compound & symmetry & functional & result \\
\hline
tetragonal TlV2NSe2 & P4/mmm & DFT-r2SCAN & mass density 6.85 g/cm³; E_hull (compound itself excluded from the hull) 71 meV/atom; E_coh 4.46 eV per atom; density of states at the Fermi level 0.35 per eV per atom \\
RbSnI3 & Pnma & DFT-r2SCAN & calculated Eg 1.10 eV \\